Simulation summary

At the DFT (r2SCAN) level, a Vac(La)⁰ center (site 2 of 2) in La8Ge5As (I-4) (28-atom cell) shows an average outward displacement of the defect's nearest neighbors of 0.003 angstrom and a largest displacement of a host atom of 0.433 angstrom.
According to DFT (r2SCAN), a neutral Ag vacancy in AuAgBiSe3 (P21/m) (24-atom cell) (remark: doubtful: the cells may differ in a second way, such as a distortion that only some of them made, so their differences needn't come from the stated change) has an average outward displacement of the defect's nearest neighbors of 0.237 angstrom and a largest displacement of a host atom of 1.049 angstrom.